{"formula": "orthorhombic KGe₃As₃", "sg": "#62", "xc": "HSEsol", "theoretical energy band gap [eV]": 1.38}